Simulation summary

Task: estimate the r2SCAN+rVV10 on rev-vdW-DF2 geometries result for an ordered monolayer of the phosphonic acid C7H9O3P (R-PO(OH)2 → RPO3H* + H*, R = benzyl, H* on a surface anion) on adsorbate-free GaN(10-10) (remark: not checked against measurements; a small difference, which magnifies errors; at one density or more, protons moved, so the layer isn't quite the equation's product).
Answer: incremental reaction energy per added molecule (2.43 → 3.04 nm⁻², negative if exothermic) -5.2 eV and incremental reaction energy per added molecule (3.04 → 4.06 nm⁻², negative if exothermic) -1.8 eV

Task: estimate the r2SCAN on HSE06 geometries result for a defect pair of a Zn-on-Al substitution and a Ti-on-Al substitution in wurtzite aluminium nitride (space group P63mc) (charge +1, spin 1/2, about Cs symmetry, nucleus: Ti with 4 N at 1.89 to 1.93 Å, part of the defect, 4.95 Å from the atom with the most spin) (remark: not checked against measurements).
Answer: CQ(⁴⁷Ti) 11.8 MHz

Task: estimate the r2SCAN-D4/SMD//B3LYP-D4 result for hydrolytic cleavage of the molybdenum–oxygen bond of the MoO3 model compound MoO2(OH)-OMoO2OH by H3O⁺ in aqueous acid (3 additional explicit water molecules, 1 M etchant, hydrolysis) (remark: this method missed its lab check; includes the metal's uptake of water; the metal may hold too few waters; forms with a further bridge, which can be much lower, were left out).
Answer: relative Gibbs energy of the pre-reactive complex (25 °C, separated reactants as zero) 18.6 kJ mol⁻¹, transition-state Gibbs energy with respect to the separated reactants (Mo–O scission, 25 °C) 54.8 kJ mol⁻¹ and G_rel of the product complex (25 °C, reference: infinitely separated reactants) 47.2 kJ mol⁻¹

Task: estimate the r2SCAN result for a Ga vacancy with added 3 H near the interface of Al2O3 on GaN(0001) (3.4 Å into the GaN from interface 1, the Ga face, (0001), of GaN against Al2O3) (remark: one site in one model; this method missed its lab check).
Answer: N-H bond length, charge state 0 1.021 Å, harmonic N–H stretching wavenumber in charge state 0 3390 cm⁻¹, anharmonic ν̃(N–H) stretch, charge state 0 3213 cm⁻¹, harmonic N–²H stretching frequency, charge state 0 2477 cm⁻¹ and anharmonic N-deuterium stretching vibrational frequency in the 0 charge state 2382 cm⁻¹

Q: What does PBEsol give for the band of the Zr-O stretch of OH bonded to Zr (the lower in wavenumber of 2 such; 2 modes per cell) at the reacting site before the step Zr-O-H* + Hf(NMe2)4 → Zr-O-Hf(NMe2)3* + HNMe2 (earlier: ZrCl4 binds at O-H and loses Cl as HCl, then H2O replaces the grafted group's Cl with OH, releasing HCl (three times)) on low-cristobalite SiO2(101) (single-silanol coverage: 4.9 nm⁻²) (1.6 nm² surface cell) (remark: such values missed their lab check in r2SCAN+rVV10; less sure, as it couples to atoms that were held)?
A: The intensity-weighted average harmonic wavenumber is 562 cm⁻¹.

Q: What does ωB97M-V/SMD//B3LYP-D4 give for the aqueous oxidation of the Ga-P bond of Ga(OH)2(H2O)-PH2 (a cluster model of GaP) by H2O2 (4 further explicit waters, etchant at 1 mol/L, multistep oxidation) (remark: this method missed its lab check; probably too high, as this functional overestimates saddles with a long O-O bond; the metal has fewer neighbors than in many solids, so may react far more easily than its film; the metal may hold too few waters; ωB97M-V's barriers on metals are below measured ones)?
A: The ΔE‡_elec(gas) contribution to ΔG‡ (25 °C) is 153.8 kJ mol⁻¹, the implicit solvation term in ΔG‡ (25 °C) is -24.2 kJ mol⁻¹, the ZPE contribution to ΔG‡ at 25 °C is -19.0 kJ mol⁻¹, the ΔH_therm contribution to ΔG‡(25 °C) is 6.3 kJ mol⁻¹ and the -TΔS term in the Gibbs free energy barrier at 25 °C is -15.7 kJ mol⁻¹.

Task: estimate the HSE06 result for a Mn-on-In substitution in Al7InN8 (space group Cm) (chemically ordered alloy).
Answer: d_min(Mn–N), q = -1 2.04 Å and displacement of Mn from the lattice site in charge state -1 0.01 Å

Q: What does PBEsol on HSE06 geometries give for a defect pair of a Cl-on-O substitution and a C-on-O substitution in monoclinic gallium sesquioxide (charge 0, spin 1/2, on the O site with 3 Ga at a mean 1.91 Å and the O site with 4 Ga at a mean 2.01 Å, about Cs symmetry, nucleus: Ga with 3 O at 1.84 to 1.88 Å and 1 C at 1.91 Å, 1.91 Å from the atom with the most spin) (remark: this charge is never the stable one)?
A: The CQ(⁶⁹Ga) is -46.2 MHz and the integrated spin magnetization in the atom's Voronoi volume is 0.007 electrons.

Q: What does rev-vdW-DF2 on r2SCAN+rVV10 geometries give for one Ne atom in non-crystalline La2Si2O7 (most stable site in a single supercell, center 2.39 Å from the nearest unperturbed host atom, shortest guest–host distance d(Ne–O) = 2.57 Å) (remark: not checked against measurements; a learned potential made the glass)?
A: The binding energy of the dissolved species in the host (free gas as zero, negative if bound) is 0.30 eV.

Task: estimate the binary-encounter-Bethe (BEB) theory on Hartree-Fock orbitals with an ωB97M-V threshold result for gaseous Fe(CO)2(NO)2 (name: dicarbonyldinitrosyliron) (remark: not checked against measurements; its ionization threshold is unsure; spin-contaminated).
Answer: 70 eV total electron ionisation (EI) cross-section 11.9 Å², 100 eV total electron ionisation (EI) cross-section 12.6 Å², 200 eV total electron ionisation (EI) cross-section 11.4 Å², 500 eV total electron ionisation (EI) cross-section 7.43 Å² and 1000 eV total electron ionisation (EI) cross-section 4.72 Å²

Task: estimate the r2SCAN result for a Ga atom (bonded to 4 O; 3.96 Å from the defect) at an O vacancy (charge +2; the missing O was bonded to 2 Ga and 1 Zn; nearest metals Ga at 1.9 Å, Zn at 2.3 Å, Ga at 2.6 Å, Zn at 3.2 Å and Zn at 3.2 Å) in In-Ga-Zn oxide (amorphous, 1:2:1 metal atomic ratio) (remark: not checked against measurements; a learned potential made the glass; without the cell's charged background, about 0.2 eV higher per unit of positive charge; with the core hole its sign may differ).
Answer: initial-state contribution to the Ga 1s binding energy shift from the average over Ga atoms in the defect-free film 0.43 eV and initial-state Ga 1s core-level shift (CLS) from the same atom's binding energy in the pristine structure 0.27 eV

Task: estimate the r2SCAN result for a defect pair of a Ge-on-Zr substitution and a Ge-on-Zr substitution in monoclinic zirconium(IV) oxide (space group P21/c) (global-minimum configuration found for each charge state) (remark: not checked against measurements).
Answer: lowest principal value of the force dipole tensor at defect charge q = -2, Fermi level at the top of the valence band (positive when it dilates the crystal) -6.1 eV, elastic dipole P_mid (intermediate eigenvalue, positive for outward expansion of the crystal), charge -2, EF = VBM 6.4 eV and maximum principal elastic dipole, charge -2, EF − E_VBM = 0 (positive for expansion) 11.9 eV

Task: estimate the PBEsol on HSE06 geometries result for a W-on-Ge substitution in rutile germanium(IV) oxide (charge +1, spin 1/2, about D2h symmetry).
Answer: total germanium spin population 0.09 electrons, total oxygen spin population 0.22 electrons and total tungsten spin population 0.69 electrons

Task: estimate the PBEsol ΔSCF on r2SCAN+rVV10 geometries result for a Zn atom (in C2H5Zn; bonded to C, and to 2 Ti of the surface) of the adsorbed product of the step ZnEt2 → ZnEt* + Et* on bare TiN(100) (coverage 0.86 per nm²) (remark: not checked against measurements; the product may have lower forms).
Answer: work-function-corrected Zn 2p3/2 core-level shift relative to Zn bonded to 2 C in gaseous ZnEt2 (adsorbate-free surface Φ added) -4.12 eV

Q: What does PBEsol give for a single Ag atom adsorbed on the Pt(111) surface at a biaxial tensile strain of 3%?
A: The adatom–Pt bond length (shortest) at the most stable site is 2.67 Å, the vertical distance above the outermost atom of the clean surface, at the minimum-energy site is 2.04 Å, the QTAIM (Bader) charge at the minimum-energy site is 0.25 e, the abs(ms) of the adatom from Hirshfeld partitioning, lowest-energy adsorption site is 0.00 Bohr magnetons and the hcp-hollow energy minus fcc-hollow energy is 0.065 eV.

Q: What does LAK on r2SCAN geometries give for an O atom (of a hydroxyl; neighbours Ga at 1.96 Å (which has 5 O), Ga at 1.98 Å (3 O), In at 2.42 Å (5 O); H at 1.019 Å; 1.02 Å from the defect) at interstitial H (charge -1; as a hydroxyl; nearest metals Ga at 2.3 Å, In at 2.5 Å, Ga at 2.5 Å, In at 2.6 Å and In at 2.9 Å) in amorphous In-Ga-Zn oxide (In:Ga:Zn = 3:2:1) (remark: such values missed their lab check; a learned potential made the glass; metals trap two of the electrons, and in HSE06 such forms are almost never as stable as charge +1; includes a lasting rearrangement of the glass)?
A: The ¹⁷O NMR quadrupolar coupling parameter C_Q is -3.68 MHz and the asymmetry ηQ of the quadrupole coupling tensor is 0.55.